Calculated properties

Task: estimate the MACE-MPA-0 (machine-learned potential) result for HfOS5Sr2Zr (Cm) (remark: doubtful: the cell and its end members may not have kept one structure).
Answer: mixing energy relative to Sr2HfZrO6 and Sr2HfZrS6 in the I4/m structure 18.95 meV/atom